DFT results

## Sc2AlInN4 (space group Imma), at 3 GPa
PBE results
V/N: 11 A^3/atom

## Hf2NbMoN4 (space group P3m1), +0.8% isotropic strain within the (0001) plane
PET-OMat-S (machine-learned potential) results
V/N: 11 A^3/atom